GGA-PBEsol gives polar orthorhombic (Pca21) HfO2 with Sc on 12.5% of the cation sites and compensating vacancies on 3.12% of the O sites ((001) film, equibiaxial strain +2%, one SQS realization, cell contents Hf28Sc4O62) (remark: not checked against measurements) an εr^S (static, mean) of 25.5, a static dielectric constant normal to the film at fixed strain of 27.6, an average high-frequency dielectric constant ε∞ of 5.05, a κ along the long axis a (static, fixed strain) of 22.5, a static relative permittivity εr along the b axis at constant strain of 26.4 and a static dielectric tensor component ε33 at fixed strain, with 3 along the polar axis c of 27.6.
LAK + Boltzmann transport with a constant mean free path gives In2PdLi (space group Fm-3m, no. 225) (at the r2SCAN equilibrium geometry) (remark: not checked against measurements) a three-axis average of the transverse orbital MR at a field-mean free path product of 100 T nm of 0.57 %, a three-axis average of the transverse orbital MR at a field-mean free path product of 1000 T nm of 20 %, a longitudinal orbital MR (three-axis average, field × mean free path = 100 T nm) of 0.42 % and a longitudinal orbital MR (three-axis average, field × mean free path = 1000 T nm) of 16 %.
BEEF-vdW on rev-vdW-DF2 geometries predicts that an ordered monolayer of the carboxylic acid C9H18O2 (R-COOH → RCOO* + H*, R = octyl, H* on a surface anion) on (001) face of bare monoclinic WO3 (molecular coverage 1.84 nm⁻², 1 per periodic cell) (remark: this kind of calculation missed its lab check; such changes were mostly too negative; protons moved, so the layer isn't quite the equation's product) has a change in work function after coating, taken as the vacuum-level step with band bending neglected of -1.28 eV.
HSE06 (partly with r²SCAN force constants) + T-matrix gives the point defect Fe(C) in 4H-SiC (4H, C k site, neutral charge state, off-site Fe (interstitial–vacancy-like)) (remark: not checked against measurements; from a small supercell, whose images affect the defect strongly) a ν_res for phonon scattering of 4.4 THz.
LAK on r²SCAN geometries gives an O atom (bonded to 4 In; 2.80 Å from the defect) at an O vacancy holding one H (charge -1; as H on metal; the missing O was bonded to 4 In; nearest metals In at 2.2 Å, In at 2.2 Å, In at 2.2 Å, In at 2.3 Å and In at 3.6 Å) in a-InGaZnO (In:Ga:Zn = 10:1:1) (remark: such values missed their lab check; a learned potential made the glass; it may ionize in a larger cell; metals trap two of the electrons, and in HSE06 such forms are almost never as stable as charge +1) a ¹⁷O quadrupole coupling C_Q (eQV_zz/h) of 1.57 MHz.
PBEsol on rescaled r²SCAN geometries (VASP) gives antimony replacing germanium at the intrinsic stacking fault on the (111) plane in Ge (space group Fd-3m, no. 227) (defect charge +1, its bulk site taken as zero) (remark: not checked against measurements) a relative energy of the site with local hexagonal stacking at a distance of 0.4 Å from the middle of the fault of -0.066 eV and a relative energy of the site with local hexagonal stacking at a distance of 2.9 Å from the middle of the fault of -0.041 eV.
HSE predicts that Cl_O in amorphous In-Zn oxide (In:Zn = 2:1) (at an O site originally bonded to Zn at 1.87 Å, In at 2.04 Å, Zn at 2.05 Å) (remark: a learned potential made the glass; not checked against measurements; one site in one model) has a (+/−) transition level below the conduction band of -0.63 eV.
r²SCAN+rVV10 predicts that GeCl4 on Si(100)-(2×1) where every dimer carries one OH on one atom and one H on the other, the OH always on the same side of the row (adsorbed without dissociation, 0.85/nm²) (remark: the clean slab may have lower forms; at best metastable, as a reacted form is lower in r2SCAN+rVV10) has a minimum nonbonded Cl(ads)···H(surf) distance of 2.61 Å and a largest change in Ge-Cl bond length on adsorption of 0.015 Å.
r²SCAN+rVV10 predicts that the reaction HF(g) → F(surface) + 1/2 H2(g) on F-covered InP(110) at a coverage of 1.4 F atoms/nm², starting from the clean surface (A = 1.47 nm² per surface cell) (remark: this method missed its lab check on metals) has a cumulative average reaction energy up to this coverage, starting from zero of -0.31 eV.
r²SCAN ΔSCF gives an In atom (neighbours O at 2.14, 2.20, 2.21, 2.29 and 2.34 Å; H at 1.81 Å; nearest metal Zn at 2.96 Å; 1.81 Å from the defect) at interstitial H (charge -1; as H on metal; nearest metals In at 1.8 Å, In at 2.3 Å, In at 2.4 Å, Zn at 2.7 Å and In at 3.4 Å) in a-InGaZnO (In:Ga:Zn = 5:1:3) (remark: not checked against measurements; a learned potential made the glass; usually not the lowest form at this charge; includes a lasting rearrangement of the glass; without the cell's charged background, about 0.2 eV higher per unit of positive charge) an In 3d core-level binding energy shift relative to the In average in the defect-free film of -0.05 eV.
PBE0-D3(BJ) gives the gas-phase reaction BMe2(CH2tBu) → BMe2 + CH2tBu (remark: not checked against measurements) a bond dissociation enthalpy at 298 K of 400.2 kJ mol⁻¹ and a ΔS_rxn at 298 K and 1 bar of 203 J/(mol K).
PBEsol + Boltzmann transport predicts that Al-terminated CsCl-type NiAl(100) under a thin melt-quenched SiC layer (layer coverage 44 nm⁻², mean over 2 configurations, surface supercell area 131 Å²) (remark: the same calculation in r2SCAN missed its lab check on pure metals; a learned potential made the layer) has a diffuse scattering fraction 1 - p (0 for specular scattering) of 0.716 and a slope of film resistivity versus inverse thickness per surface, thick-film limit of 8.21 μΩ cm nm.
r²SCAN+rVV10 predicts that the reaction Si(nPr)Cl3 → SiC3H7* + Cl* + Cl* + Cl* (Si(nPr)Cl3 = trichloro(propyl)silane) on bare (0001) face of ruthenium (slab cell with a surface area of 1.01 nm²) has a Si–Cl separation at the saddle point for the bond that breaks of 2.17 Å and a lower bound for the imaginary normal-mode frequency of the first-order saddle point of 166 cm^-1.
LAK + Boltzmann transport gives TiN/NiSi(010) interface with a thin melt-quenched TiN layer on MnP-type NiSi (layer coverage 44 nm⁻², mean over 2 configurations, surface supercell area 114 Å²) (remark: the same calculation in r2SCAN missed its lab check on pure metals; a learned potential made the layer; so thin a layer can crystallize, which makes the result depend on the cell; a lower electronic state was found but not used) a diffuse scattering fraction 1 - p (0 for specular scattering) of 0.903, a current-direction-averaged slope of film resistivity versus inverse thickness per surface, thick-film limit of 19.65 μΩ cm nm, a thickness-normalised excess resistivity Δρ·d for one surface of a thick film, current in the [100] direction of 15.36 μΩ cm nm and a thickness-normalised excess resistivity Δρ·d for one surface of a thick film, current in the [001] direction of 23.94 μΩ cm nm.
DFT-LDA predicts that Nd:Hf0.5Zr0.5O2 in the antipolar Pbca phase, 12.5 cation% Nd, with compensating V_O on 3.12% of O sites (zero external stress, random alloy modelled by one Hf14Zr14Nd4O62 SQS) (remark: not checked against measurements) has a shortest pseudocubic lattice parameter of 5.057 Å, a middle pseudocubic lattice parameter of 5.103 Å and a longest pseudocubic lattice parameter of 5.195 Å.
r²SCAN+rVV10//rev-vdW-DF2 predicts that CH3C* → CH2C* + H* on the Si-terminated C54-TiSi2(111) surface (remark: not checked against measurements) has a ΔE_rxn (species adsorbed separately) of 0.23 eV.
r²SCAN-D4//ωB97X-D3(BJ) gives the gas-phase electron-impact dissociative ionization Mo(PF3)5 + e⁻ → PF3⁺ + Mo(PF3)4 + 2e⁻ (remark: not checked against measurements) a reaction threshold energy from thermochemistry at 0 K of 12.73 eV.
detailed balance with unit sticking on optB88-vdW//rev-vdW-DF2 predicts that C2H6 adsorbed on Si-terminated MnP-type RhSi(011) (axes b < a < c) (remark: the same calculation in rev-vdW-DF2 missed its lab check on binding energies) has a log10 of the desorption rate constant in s⁻¹ at 200 °C of 10.9, a log10 of the desorption rate constant in s⁻¹ at 300 °C of 11.3 and a log10 of the desorption rate constant in s⁻¹ at 400 °C of 11.6.
optB86b-vdW predicts that a parallel bilayer of MoSe2 in AbA BcB stacking (at -4% biaxial strain, sites lettered from the bottom, anions in capitals) (remark: not checked against measurements) has a valence band edge referenced to the upper vacuum level of -5.319 eV and a CBM vs. vacuum (top surface) of -4.200 eV.
r²SCAN gives an H atom (neighbours Ga at 1.58 Å (which has 4 O); nearest O at 2.69 and 2.77 Å) at an O vacancy holding one H (charge +1; as H on metal; the missing O was bonded to 1 In and 2 Ga; nearest metals Ga at 1.9 Å, In at 2.5 Å, Ga at 2.9 Å, Ga at 2.9 Å and Ga at 3.3 Å) in a-InGaZnO (In:Ga:Zn = 1:4:1) (remark: such values missed their lab check, which had only other elements; a learned potential made the glass) a nuclear quadrupole coupling constant C_Q of ²H of 0.073 MHz and a ηQ of 0.07.
r²SCAN gives the P(N)-P(N) associate in wurtzite GaN (space group P63mc, no. 186) (q = +2) (remark: such values missed their lab check, which had only other elements) a Ga 2p XPS binding energy shift from the pristine host (initial-state approximation, one atom 1.9 Å away from the defect center) of 1.88 eV, an initial-state Ga 2p core-level binding-energy shift relative to the perfect crystal, averaged over 4 atoms 2.7 Å from the defect center of 0.95 eV and an initial-state Ga 2p core-level binding-energy shift relative to the perfect crystal, averaged over 2 atoms 3.6 Å from the defect center of 1.38 eV.
r²SCAN+rVV10 gives the tetragonal (P42/nmc) phase of Hf0.5Zr0.5O2 doped with Gd on 12.5% of cation sites, with 3.12% of the O sites vacant for charge compensation (coherent with the (111) plane of the polar phase at 0% biaxial strain, in its own most stable orientation, one SQS supercell (Hf14Zr14Gd4O62)) (remark: the tetragonal cell is distorted, and is tetragonal only on average; nearer to cubic than to tetragonal) a ⟨Z*⟩ of Gd of 4.05 e, a ⟨Z*⟩ of Hf of 5.24 e, a ⟨Z*⟩ of Zr of 5.34 e and a ⟨Z*⟩ of O of -2.65 e.
r²SCAN predicts that interstitial P in InAl7N8 (space group Cm) (an ordered alloy) (remark: the guest may have taken a host atom's site) has a Q_Bader(P), q = +5 of 3.42 e.
ωB97M(2)//PBE0-D3(BJ) predicts that the gas-phase reaction TiCl(OiPr)3 → Ti(OiPr)3 + Cl has a bond dissociation enthalpy at 298 K of 430.0 kJ mol⁻¹.
ωB97M-V//ωB97X-D3(BJ) gives gaseous Ru(SiH3)(CO)2 (name: dicarbonyl(silyl)ruthenium) (remark: not checked against measurements) an IE_ad (rearranged cation structure) of 6.97 eV.
harmonic transition-state theory on rev-vdW-DF2 gives the reaction cyclo[CCH(O)CHCHCHCH2]* → cyclo[CCH(O)CHCHCHCH]* + H* on Rh(211) (remark: this method missed its lab check on barriers) a log10(kf/s⁻¹) at 200 °C of 7.1, a log10(kf/s⁻¹) at 300 °C of 8.2, a log10(kf/s⁻¹) at 400 °C of 9.0 and a log10 of the reverse rate constant in s⁻¹ at 300 °C, per site at unit coverages of 4.2.
transition-state theory on rev-vdW-DF2//r²SCAN+rVV10 gives the reaction (O)2AlMe* + H2O → (O)2Al(OH)* + CH4 (co-reactant's ligand exchange; following O-H* + AlMe3 → O-AlMe2* + CH4 and then O-H* + O-AlMe2* → (O)2AlMe* + CH4; the grafted Al is bonded to one Al, two O and one OH of the surface) on hydroxylated α-Al2O3(0001), with 15.3 bridging OH per nm² (1.37 nm² cell) (remark: r2SCAN+rVV10 missed its lab check on barriers; a higher saddle may lie on the way) a log10 of the rate constant in s⁻¹ from the adsorbed state at 300 °C of 1.5 and a log10 of the rate constant in s⁻¹ from the adsorbed state at 400 °C of 3.0.
B2GP-PLYP-D3(BJ)//ωB97X-D3(BJ) predicts that gas-phase negative ion formation via e⁻ + PtOCl2 → PtOCl⁻ + Cl (remark: not checked against measurements; a ground state's spin is unsure) has a reaction threshold energy from thermochemistry at 0 K of -1.57 eV.
RPBE//rev-vdW-DF2 predicts that Si2H6 adsorbed on (112)-oriented, Si-terminated tetragonal MoSi2 after prior adsorption of 19.4 Mo atoms/nm² (lateral cell area: 1.24 nm²) (remark: the same calculation in rev-vdW-DF2 missed its lab check on clean surfaces; the surface itself rearranges; the layer rearranges into a lower form than its reference; an adsorbed state may be short-lived; it may split as it lands) has an adsorption energy E_ads (negative = bound) of -2.70 eV.
HSE gives wurtzite AlN co-doped with Mg (8.33% of cation sites) and Sn (8.33% of cation sites) (fully relaxed, single Al40Mg4Sn4N48 SQS, single domain) (remark: not checked against measurements) an elastic stiffness coefficient c11 (Voigt notation) of 368 GPa, an elastic stiffness coefficient c12 (Voigt notation) of 133 GPa, an elastic stiffness coefficient c13 (Voigt notation) of 107 GPa, an elastic stiffness coefficient c33 (Voigt notation) of 336 GPa and an elastic stiffness coefficient c44 (Voigt notation) of 109 GPa.
r²SCAN gives (Ti, C)-codoped Al0.67Sc0.33N in the layered hexagonal structure (buckling fixed at zero, 4.17% cation and 4.17% anion substitution, respectively) (zero external stress, random alloy modelled by one Al30Sc16Ti2C2N46 SQS) (remark: not checked against measurements) a unit-cell dimension a of 3.443 Å and a c lattice parameter of 4.309 Å.
ωB97M-V//ωB97X-D3(BJ) gives the gas-phase dissociative electron attachment e⁻ + AlMe(NEt2) → AlMe + NEt2⁻ (remark: not checked against measurements) a reaction threshold energy from thermochemistry at 0 K of 1.50 eV.